Calculated properties

r2SCAN+rVV10 gives CoCp(CO)2 adsorbed on hydroxylated hexagonal La2O3(0001), with 10.0 OH per nm² (adsorbed without dissociation, 0.83/nm²) (remark: not checked against measurements; one of several forms of this termination; the surface is metastable, as it has a lower form; a bond of the surface opens) an adsorption energy (negative if bound) of -1.36 eV.

r2SCAN+rVV10 predicts that O/Ge(100)-(2×1) (atomic adsorption, each dimer precovered with one SH and one H, all SH on one side of the row) (θ = 0.78 nm⁻²) (remark: not checked against measurements; a bond of the surface opens) has an adsorption energy (negative if bound) of -5.42 eV and an adsorption energy (against half a free O2 molecule) of -2.59 eV.

r2SCAN+rVV10//rev-vdW-DF2 gives NO on Al/Rh-terminated RhAl(110) (remark: the same calculation in rev-vdW-DF2 missed its lab check) an adsorption energy (negative if bound) of -1.65 eV and a formation energy (against NH3(g), H2O(g) and H2(g)) of 2.81 eV.

optB88-vdW//rev-vdW-DF2 gives NiI2 on Al/Ni-terminated NiAl(110) (remark: the same calculation in rev-vdW-DF2 missed its lab check) an adsorption energy (negative if bound) of -3.52 eV and a formation energy (against Ni(s), HI(g) and H2(g)) of -2.79 eV.

RPBE-D3//r2SCAN+rVV10 predicts that SiCl4 adsorbed on amorphous SiO2 with 4.1 Si-CH3 per nm² (coverage 0.69 per nm², intact) (remark: not checked against measurements; one small patch, and a learned potential made the glass; at best metastable, as a reacted form is lower in r2SCAN+rVV10) has an adsorption energy (negative if bound) of -0.43 eV.

HSE06-D3//r2SCAN+rVV10 gives SiMe3(NHSiMe3) adsorbed on diamond(100)-(2×1), with one H on each dimer atom (coverage 0.99 per nm², intact) (remark: not checked against measurements) an adsorption energy (negative if bound) of -0.64 eV.

RPBE-D3//r2SCAN+rVV10 predicts that acetylacetone (enol) adsorbed on bare β-Ga2O3(010) (adsorbed without dissociation, 0.73/nm²) (remark: the surface is metastable, as it has a lower form; at best metastable, as a reacted form is lower in r2SCAN+rVV10; a bond of the surface opens) has an adsorption energy (negative if bound) of -1.55 eV.

RPBE predicts that CO adsorbed on W(110), with half a layer of O in threefold hollows (2×1) (coverage 0.88 per nm², intact) (remark: not checked against measurements) has an adsorption energy (negative if bound) of -0.97 eV.

CCSD(T)-corrected RPA+rSE//r2SCAN+rVV10 gives SiMe3(NMe2) adsorbed on Si(100)-(2×1), with one H on each dimer atom (adsorbed without dissociation, 0.85/nm²) (remark: not checked against measurements) an adsorption energy (negative if bound) of -0.42 eV.

rev-vdW-DF2 gives atomic H adsorbed on bare WC(0001), ending in W (θ = 1.14 nm⁻²) (remark: the same calculation in r2SCAN+rVV10 missed its lab check) an adsorption energy (negative if bound) of -3.46 eV and an adsorption energy (against half a free H2 molecule) of -1.03 eV.

RPBE//rev-vdW-DF2 gives (CH3)3CNH2 on Cu(111) (remark: the same calculation in rev-vdW-DF2 missed its lab check) an adsorption energy (negative if bound) of 0.03 eV and a formation energy (against CH4(g), NH3(g) and H2(g)) of 3.35 eV.

rev-vdW-DF2 gives pyrrole adsorbed on bare Mo(110) (adsorbed without dissociation, 0.89/nm²) (remark: the same calculation in r2SCAN+rVV10 missed its lab check) an adsorption energy (negative if bound) of -2.26 eV.

HSE06-D3//r2SCAN+rVV10 predicts that AlMe2Cl adsorbed on fluorinated monoclinic ZrO2(001), with 7.5 bridging F per nm² (adsorbed without dissociation, 0.93/nm²) (remark: not checked against measurements; counts from the monomer, though the vapour can be largely dimers) has an adsorption energy (negative if bound) of -2.15 eV.

rev-vdW-DF2 gives NH3 adsorbed on Ru(0001) precovered with 1.3 dmbd per nm² (1.59 nm² cell, dmbd: 2,3-dimethylbutadiene) (remark: this method missed its lab check on clean surfaces) an adsorption energy (negative if bound) of -1.00 eV.

HSE06-D3//r2SCAN+rVV10 predicts that SnCl4 adsorbed on bare anatase TiO2(101) (coverage 0.86 per nm², intact) (remark: not checked against measurements) has an adsorption energy (negative if bound) of -1.72 eV.

RPBE-D3//r2SCAN+rVV10 predicts that ZnEt2 adsorbed on hydroxylated wurtzite ZnO(0001), with 5.6 bridging OH per nm² (coverage 0.92 per nm², intact) (remark: not checked against measurements; the slab has an unscreened polarization field; at best metastable, as a reacted form is lower in r2SCAN+rVV10; a bond of the surface opens) has an adsorption energy (negative if bound) of -1.33 eV.